First-principles data

compound	symmetry	theory	result
YSc2O3	P-3m1	SCAN+rVV10	DOS within ~0.2 eV of EF 0.388 states/eV per atom
Bi4Sb2Te9	Cm, #8	r2SCAN+D3(BJ)	harmonic average of the effective mass of holes over crystal directions 0.144 mₑ